r²SCAN run on CsLuCdSe3 (Cmcm) finished: net magnetic moment = 0.00 μB/atom